[RPBE] TaWN2 (space group Pmm2): volume = 11 A^3/atom
[PBE] In3GaP2As2 (space group P-4m2), +4.5% shear strain between [100] and [001]: energy relative to the unstrained structure = 6.458 meV/atom, tangential stress = 1.768 GPa
[LDA] La3ScGe3 (space group P-6m2), at 1.5 GPa: volume = 26 A^3/atom
[r²SCAN+rVV10] rhombohedral PbSi3C2Ge2 (space group R3m, No. 160) (remark: doubtful: it includes the strain energy of another functional's geometry): formation energy from the elements = 0.2 eV atom⁻¹
[HSE06@PBE] tetragonal Mg4CBr4 (space group I4/mmm, No. 139), at 3 GPa: theoretical bandgap = 2.0 eV
[PBEsol] InLiO (space group P4/mmm), at 2.5 GPa: lattice parameter along the a axis = 2.944 Å, length of lattice vector c = 4.436 Å, D_calc = 5.950 g/cm^3, mean NN distance = 2.127 Å, shortest bond length from In to its first coordination sphere = 2.218 Å, longest center-to-vertex distance in the In coordination polyhedron = 2.218 Å
[PBE] rhombohedral BAlNSb (space group R3m, No. 160), at 4 GPa: theoretical bandgap = 0.0 eV
[SevenNet-l3i5 (machine-learned potential)] monoclinic AlSbP2Cl2 (space group P2/m, No. 10) (remark: doubtful: it relaxed to a cell whose proportions differ from the given one's by over 8%): volume = 22 A^3/atom